First-principles data

[r²SCAN ΔSCF] amorphous InGaZnO4 quenched at 3 K/ps, O atom (neighbours Ga at 1.93 Å (which has 4 O), Ga at 1.98 Å (5 O), Zn at 2.06 Å (4 O), In at 2.33 Å (6 O); 2.44 Å from the defect) at an O vacancy (charge 0; the missing O was bonded to 1 In, 1 Ga and 2 Zn; nearest metals Zn at 1.4 Å, Zn at 1.7 Å, In at 2.3 Å, Ga at 2.7 Å and Ga at 3.1 Å) (remark: not checked against measurements; a learned potential made the glass; includes a lasting rearrangement of the glass): O 1s core-level binding energy shift relative to the O average in the defect-free film = 0.53 eV